## alpha-cristobalite SiO₂(101) with 4.9 surface Si-H sites/nm², reaction Si-H* + MoCl5 → Si-Cl* + MoHCl4, 1.63 nm² supercell
HSE06-D3(BJ)//r2SCAN+rVV10 with a CCSD(T) cluster correction results
remark: r2SCAN+rVV10 missed its lab check on barriers
apparent activation energy relative to the separated reactants: 0.22 eV